Calculated properties

According to PBE, BSb (F-43m) has an average electronic part of the relative permittivity of 11.45, a static refractive index n(0) averaged over directions of 3.383 and an optical anisotropy Δn (n_e − n_o) of 0.000.